Crystal & Case & Method & Isotropic elastic dipole in charge state +1 with the Fermi level at the VBM (positive for lattice expansion) [eV] \\
\hline
diamond cubic Si & Mn substitutional, ground-state configuration in each charge state & r2SCAN meta-GGA & 1.8 \\